Calculated properties

Compound; Symmetry; Case; Method; Remark; Result
the reaction CH2CHCHCHO* + O* → CH2CHCHCO* + OH* on Rh(111); -; -; r2SCAN+rVV10//rev-vdW-DF2; "not checked against measurements; the slab's lower magnetic state isn't used"; ΔE_rxn (species adsorbed separately) -0.08 eV
CoSi; P2₁3; Cl incorporated on the Si sublattice (Cl_{Si}); r2SCAN + defect scattering theory; "not checked against measurements; only the initial slope, as a whole at.% may add far less; may not be converged with the cell's size"; dρ_0/dc (c → 0) 704 μΩ cm per at.%
*MoO₂I₂ → *MoO₂I + *I on t-MoSi₂(112) (tetragonal phase, Si-terminated); -; -; RPBE//rev-vdW-DF2; "this method puts whole depositions too far uphill; the surface itself rearranges"; ΔE_rxn (species adsorbed separately) -1.47 eV
dissociation of adsorbed CH₂CH into adsorbed CH₂ and CH on Ni/Si-terminated NiSi(010) (lattice parameters b < a < c); -; -; optB88-vdW//rev-vdW-DF2; "the same calculation in rev-vdW-DF2 missed its lab check; the surface itself rearranges; the barrier may be too low, as DFT didn't follow the whole path"; activation energy from the adsorbed reactant 1.38 eV
clean Cu(111); -; "C atom (bonded to 3 H and N; one of 2 alike) of intact adsorbed Me2NNH2, coverage 1.14 per nm²"; r2SCAN on r2SCAN+rVV10 geometries; -; C Bader charge (ground state) 0.29 e
amorphous In-Ga-Zn oxide (In:Ga:Zn = 1:2:1); -; "Ga atom (bonded to 4 O; 1.95 Å from the defect) at an O vacancy (charge +2; the missing O was bonded to 1 In and 2 Ga; nearest metals Ga at 2.0 Å, In at 2.4 Å, Ga at 2.6 Å, Zn at 2.6 Å and In at 3.2 Å)"; HSE06 on r2SCAN geometries; "such values missed their lab check; a learned potential made the glass; includes a lasting rearrangement of the glass; the sign means little, as η is near 1"; nuclear quadrupole coupling constant C_Q of ⁷¹Ga -20.0 MHz
zinc-blende SiGe; F-43m; interstitial Zn, an ordered alloy, in its lowest form at each charge; DD-r2SCAN; not checked against measurements; principal value of the isotropic elastic dipole tensor, P, for q = +2 and EF = E_VBM (positive = expansive) 7.2 eV
porous organosilicate glass (SiCOH) with a CH3:Si ratio of 2:3 (Si₂₇C₁₈O₄₅H₅₄ model); -; one Ar atom, at one cell's bottleneck, centred 3.16 Å from the nearest atom of the undisturbed glass, closest contact Ar to H 3.19 Å; rev-vdW-DF2 on r2SCAN+rVV10 geometries; "not checked against measurements; the glass is a bond-switching model; the top is approximate, as no saddle converged"; "permeation activation energy EP (maximum along the most favorable pathway through the glass, measured from the free gas) -0.09 eV; diffusion activation energy ED (maximum along the most favourable pathway through the glass, measured from the most stable site) 0.09 eV"
the gas-phase ion-pair formation e⁻ + HfCl2(OtBu) → HfCl2⁻ + OtBu⁺ (rearranged) + e⁻; -; -; ωB97M-V//ωB97X-D3(BJ); not checked against measurements; reaction threshold energy from thermochemistry at 0 K 9.82 eV
low-density amorphous InGaZnO₄ (4.75 g/cm³); -; "O atom (bonded to 3 In; 3.72 Å from the defect) at interstitial H (charge -1; as a hydroxyl; nearest metals Ga at 2.4 Å, Zn at 2.5 Å, In at 2.5 Å, Zn at 3.0 Å and In at 3.0 Å)"; r2SCAN; "such values missed their lab check; a learned potential made the glass; it may ionize in a larger cell; metals trap two of the electrons, and in HSE06 such forms are almost never as stable as charge +1"; "NQCC C_Q for ¹⁷O 4.49 MHz; asymmetry parameter η of the electric field gradient tensor 0.32"
elementary step CH₂CC* + O* → CHCC* + OH* on Ru(101̄1); -; -; r2SCAN+rVV10//rev-vdW-DF2; not checked against measurements; ΔE_rxn (species adsorbed separately) 0.30 eV
a-Si₄O₅N₂; -; one H2O molecule; transition-state theory on r2SCAN on r2SCAN+rVV10 geometries; "not checked against measurements; a learned potential made the glass; for the intact gas, which may also react with the glass; uncertain by an order of magnitude or more; a real film may be far more permeable; in some cells a lower path may be missing, or the top is approximate, as no saddle converged"; "log10 P (P in mol m⁻¹ s⁻¹ Pa⁻¹, dilute gas, 200 °C, median of 5 cells) -25.9; log10 P (P in mol m⁻¹ s⁻¹ Pa⁻¹, dilute gas, 400 °C, median of 5 cells) -22.8; log10 P (P in mol m⁻¹ s⁻¹ Pa⁻¹, dilute gas, 900 °C, median of 5 cells) -19.4"
aqueous Si-N bond scission in Si(NH₂)₂(OH)-N(SiH₃)₂ (a cluster representing silicon nitride) by HF in the presence of H₃O⁺; -; 3 further explicit waters, etchant at 1 mol/L, its parts already together, associative path; ωB97M-V/C-PCM//B3LYP-D4; this method missed its lab check; "ΔGRC relative to isolated reactants (T = 25 °C) -18.1 kJ/mol; ΔG at 25 °C from the separated reactants to the first transition state (Si–F bond formation with hydrogen transfer) -16.2 kJ/mol; Gibbs free energy of the first intermediate (adduct) relative to the separated reactants at 25 °C -45.6 kJ/mol; Gibbs free energy of TS2 (2 H transfers) relative to the separated reactants at 25 °C -46.1 kJ/mol; second-intermediate free energy referenced to the free reactants (adduct, 25 °C) -103.0 kJ/mol; Gibbs free energy of TS3 (Si-O bond formation) relative to the separated reactants at 25 °C -85.2 kJ/mol"
hydroxylated α-quartz SiO₂(0001) (9.7 geminal silanols/nm²); -; etch step (*O)2SiF2 + COF2(g) → (*O)SiF3 + *OCOF (COF2 breaking the Si-O back bond), 1.44 nm² cell; transition-state theory on rev-vdW-DF2//r2SCAN+rVV10; r2SCAN+rVV10 missed its lab check on barriers; "log10 of the elementary-step rate per free surface site in s⁻¹ from the gas at p = 1 Torr and T = 25 °C -39.9; log10 of the elementary-step rate per free surface site in s⁻¹ from the gas at p = 1 Torr and T = 250 °C -23.0; log10 of the elementary-step rate per free surface site in s⁻¹ from the gas at p = 1 Torr and T = 600 °C -13.8; log base 10 of the per-second reaction rate constant of the adsorbed species at 25 °C -34.0; log base 10 of the per-second reaction rate constant of the adsorbed species at 250 °C -15.0; log base 10 of the per-second reaction rate constant of the adsorbed species at 600 °C -5.0"
thiophene adsorbed on amorphous HfO2 with 6.7 OH per nm²; -; coverage 0.84 per nm², intact; ωB97M-V//r2SCAN+rVV10; "not checked against measurements; one small patch, and a learned potential made the glass"; adsorption energy E_ads (negative = exothermic) -0.86 eV
Sn at the Mo Σ3 (111) symmetric tilt GB with [11̄0] tilt axis (bcc); -; one solute atom per 0.69 nm²; r2SCAN; not checked against measurements; ΔE_seg,FS from substitutional bulk Mo, solute in as-cleaved position, negative if bound -2.44 eV
isolated neutral He–Ne atom pair; -; lowest electronic state found, classical scattering by the repulsive part of the potential, by centre-of-mass energy; scalar-relativistic ωB97M-V; the same calculation in r2SCAN missed its lab check on noble gases' repulsion below 80 eV; "momentum-transfer cross section at 100 eV 0.800 Å²; momentum-transfer cross section at 300 eV 0.311 Å²; momentum-transfer cross section at 1000 eV 0.101 Å²; momentum-transfer cross section at 3000 eV 0.0279 Å²"
Pca2_1 Hf₀.₅Zr₀.₅O₂(001) ferroelectric capacitor with Mo(001) electrodes under short-circuit boundary conditions; -; 8 cation planes thick, ordered alloy, bcc Mo strained to fit the film, abrupt single-domain model, polarization counted from cubic fluorite, planes counted from the interface that the polarization points away from; r2SCAN+rVV10; "not checked against measurements; the electrode is strained by up to 5.6%"; "plane-resolved DOS at E = EF in cation plane no. 7 0.011 per eV per cation; plane-resolved DOS at E = EF in cation plane no. 8 0.20 per eV per cation"
gaseous SnCp; -; name: (cyclopentadienyl)tin; CCSD(T)//ωB97X-D3(BJ); not checked against measurements; "vertical ionization energy 5.80 eV; adiabatic IP 5.10 eV; vertical electron affinity (VEA) 0.41 eV; adiabatic electron affinity including structural rearrangement of the anion 0.85 eV; vertical electron detachment energy of the rearranged anion 1.27 eV"
amorphous In-Ga-Zn-O (In:Ga:Zn = 5:1:6); -; "Zn atom (bonded to 3 O and 1 H; to 4 O without the defect; 1.74 Å from the defect) at interstitial H (charge -1; as H on metal; nearest metals Zn at 1.7 Å, Zn at 1.7 Å, Zn at 1.8 Å, In at 2.9 Å and Zn at 3.3 Å)"; r2SCAN; "such values missed their lab check; a learned potential made the glass; usually not the lowest form at this charge; includes a lasting rearrangement of the glass"; "electric quadrupole interaction constant C_Q(⁶⁷Zn) 23.8 MHz; asymmetry parameter η of the electric field gradient tensor 0.81"
additional O atom in a-Ru₇₂B₂₈; -; mean over cells; r2SCAN; "not checked against measurements; leaves out a cell with no converged saddle; a learned potential made the glass"; "zero-point correction to the activation energy of permeation (from triplet O2 gas) 0.02 eV; zero-point correction to the activation energy of diffusion -0.02 eV"
Cl_O in Mo(110)/m-HfO₂(010)/Mo(110) (O excess of 5.6 nm⁻²); -; 10.1 Å from the electrode's outer plane at interface 1, in the monoclinic HfO2, at a site bonded to 3 Hf, 9.4×10¹³ per cm²; r2SCAN; one site in one model; "equilibrium defect charge state at the electrode's Fermi level 1 e; Bader charge transfer from defect to electrode, in electrons gained by the electrode 0.35; Bader charge of the Cl atom -0.69 e; d(Cl–Hf), shortest bond of the Cl atom 2.4 Å"
aqueous cleavage of the Si-Sb bond of SiH2(OH)-SbH2 (a cluster model of antimony-doped silicon) by OH⁻; -; 3 further explicit waters, etchant at 1 mol/L, associative path; ωB97M-V/SMD//B3LYP-D4; this method missed its lab check; "gas-phase electronic contribution to the activation free energy at 25 °C 43.5 kJ/mol; continuum solvation term of the activation Gibbs energy ΔG‡ at 25 °C 3.1 kJ/mol; zero-point vibrational energy (ZPVE) contribution to the Gibbs energy of activation at 25 °C -1.8 kJ/mol; thermal enthalpy component of the free energy barrier at 25 °C -4.1 kJ/mol; entropic barrier −TΔS‡ at 25 °C 11.2 kJ/mol"
aqueous reaction in which the HO₂⁻ anion oxidizes the silicon–tin bond of the SiGeSn model cluster Si(OH)₃-SnH₃; -; 3 further explicit waters, etchant at 1 mol/L, multistep oxidation; r2SCAN-D4/SMD//B3LYP-D4; "this method missed its lab check; the change with temperature is unreliable"; per-bond log10 TST rate (rate in s⁻¹) for 1 M etchant at T = 80 °C 7.0
gas-phase dissociative electron attachment e⁻ + HfCl4(NHMe2) → HfCl3(NHMe2)⁻ + Cl; -; -; B2GP-PLYP-D3(BJ)//ωB97X-D3(BJ); not checked against measurements; reaction threshold energy from thermochemistry at 0 K 4.40 eV
unsupported 6-cation-layer Hf₀.₅Zr₀.₅O₂ (001) slab cleaved from the tetragonal P42/nmc phase; -; indexed on a 3.6 × 3.6 × 5.2 Å cell, Hf and Zr in alternate planes, with 1 × (O added as a peroxide) on each face per 26 Å² cell; one-shot HSE06 on r2SCAN+rVV10 orbitals and geometries; not checked against measurements; "surface energy σ (mean of both faces, relative to the crystal and free O2 at 0 K) 1.5 J/m^2; energy with respect to the bulk monoclinic (P21/c) phase and isolated O₂ at 0 K 512.5 meV per cation; bulk energy of the parent phase with respect to monoclinic P21/c bulk 125.5 meV per cation; peroxide formation energy per added O, referenced to the clean slab and O₂ (negative = exothermic) 0.246 eV; ionisation energy minus that of the adsorbate-free film (taken from the bulk valence band edge, mean of both sides) -0.01 eV"
amorphous SiO2 on rutile SnO2(101); -; "O atom (bonded to 2 Sn at 1.95 to 1.97 Å with an angle of 134°; 3.1 Å into the rutile SnO2 from the interface) in a stack"; r2SCAN ΔSCF on HSE06 geometries; "atoms' shifts narrowly missed their lab check; one small model of the interface"; core-level O 1s binding-energy shift (relative to the mean line inside the rutile SnO2) -1.32 eV
Os-rich APB in CsCl-structure OsAl, boundary plane (2 1 0), APB vector 1/2[1 1̄ 1]; -; -; PBEsol; not checked against measurements; areal energy of the APB, μ_Al equal to the energy per atom of elemental Al 1.046 J/m^2
bare Ir(111); -; ordered monolayer of the thiol C4H10S (R-SH → RS* + ½ H2, R = butyl), 4.49 molecules per nm², 2 per cell; optB88-vdW on rev-vdW-DF2 geometries; "not checked against measurements; a thicker slab probably binds a little more strongly"; reaction energy per molecule relative to the uncoated surface and gas-phase molecules (negative = favorable) -2.01 eV
3-hexyne adsorbed on Co(0001), with a full layer of H in fcc hollows; -; coverage 1.19 per nm², intact; vdW-DF2; at best metastable, as a reacted form is lower in r2SCAN+rVV10; shortest C_ads–Co_surf bond distance 2.00 Å
an N vacancy in a stack of amorphous ZrO2 between TiN(001) electrodes; -; in the electrode's outer plane at interface 1, at a site bonded to 5 Ti, 8.6×10¹³ per cm²; r2SCAN; "one site in one model; the oxide holds a little charge at the Fermi level; only its sign was checked against measurements"; electron injection barrier shift (positive = EWF increase) -0.03 eV
monoclinic ZrO₂; -; Zr self-interstitial (Zrᵢ), charge +3, spin 1/2, about C1 symmetry, nucleus: Zr with 7 O at 2.01 to 2.26 Å, 2.96 Å from the atom with the most spin; HSE06; -; "N↑ − N↓ in the atom's Voronoi cell 0.025 electrons; s-projected spin magnetization within the atom's PAW sphere 0.002 electrons; d contribution to the site's PAW-sphere spin magnetisation 0.017 electrons"